DFT results

When the lutetium rhenium carbide Lu5Re2C7 in Cmmm is calculated with r2SCAN, the average Bader volume per Lu atom is 13.0 Å³, the average Bader volume per Re atom is 17.5 Å³ and the average Bader volume per C atom is 12.2 Å³.